Simulation summary

Sc3RuGa3Sn2 intermetallic [#189]
functional: r²SCAN
quadrupole coupling size (Ru): 17.8 MHz
highest NQR line (Ru): 5.34 MHz
field gradient Vzz (Ga): -11.3 ×10²¹ V/m²
field gradient's asymmetry (Ga): 0.07
quadrupole coupling size (Ga): 46.7 MHz
highest NQR line (Ga): 23.3 MHz

Ca3Ag7Al2 intermetallic [#166]
functional: r²SCAN
volume: 20.8 Å³ per atom

YCuOSe [#129]
functional: r2SCAN + spin-orbit coupling
r2SCAN gap with the coupling: 1.71 eV
measured: optical gap 2.58 eV (tetragonal, powder, direct, diffuse reflection)

Na4Ti5O12 [C2/m]
functional: r²SCAN
elastic constant (C46): 3.2 GPa

InHf3N2 [P63/mmc]
functional: r²SCAN
elastic constant (C11): 359 GPa
elastic constant (C12): 88.9 GPa
elastic constant (C13): 118 GPa
elastic constant (C33): 288 GPa
elastic constant (C44): 115 GPa

ZnGa3ON3 [#1]
functional: r²SCAN
volume: 11.5 Å³ per atom

Sr2NAt [#166]
functional: HSE06
calculated least direct gap: 2.55 eV
calculated band gap with spin-orbit coupling: 1.84 eV
calculated least direct gap with spin-orbit coupling: 1.84 eV

lanthanum diarsenide [#141]
functional: r²SCAN
mean Bader charge (La): 1.61 e
mean Bader charge (As): -0.80 e

C10H12ClF6N4OPPtS [#2]
functional: r2SCAN+rVV10
electrons per atom (filled shells, O 2p): 4.8
band centre from the valence band top (filled shells, O 2p): -2.79 eV
electrons per atom (filled shells, N 2p): 3.4
band centre from the valence band top (filled shells, N 2p): -4.52 eV
electrons per atom (filled shells, H 1s): 0.6
band centre from the valence band top (filled shells, H 1s): -5.43 eV

C3H4Cl2N4O4 [#9]
functional: HSE06
calculated least direct gap: 3.23 eV
calculated band gap with spin-orbit coupling: 3.18 eV

NaEuIrH6 [F-43m], 193Ir Mössbauer spectrum
functional: r²SCAN
isomer shift against Ir metal (Ir): 0.47 mm/s
quadrupole splitting (Ir): 0.00 mm/s

YIrBi intermetallic [#189]
functional: r²SCAN
mean interband ε2 from 800 to 2500 nm: 23